Hf4NbC2N3 (I4mm), (110) surface, 4.5 Å film; DFT (r2SCAN); work function 3.07 eV
tetragonal CaLaCo4As4(101) (#123), film thickness 3.7 Å; DFT (r2SCAN) (remark: doubtful); work function 4.52 eV
tetragonal CaPt2Ga2(100) (#139), film thickness 6.1 Å; DFT (r2SCAN); work function 3.87 eV
monoclinic Ag5Cu2(100) (#12), film thickness 4.7 Å; DFT (r2SCAN); work function 4.32 eV
orthorhombic TiVGe(100) (#62), film thickness 6.6 Å; DFT (r2SCAN) (remark: doubtful: the cells may be in different spin or electronic states, so their differences needn't come from the stated change); work function 3.02 eV
monoclinic Co2Pd3Ni4(001) (#12), film thickness 11.0 Å; HSE12; work function 4.33 eV
orthorhombic La2HfZrPt2(001) (#72), film thickness 7.0 Å; DFT (PBEsol); work function 3.17 eV
monoclinic Pd6Au2Ag(001) (#12), film thickness 7.9 Å; hybrid DFT (HSE06); work function 4.78 eV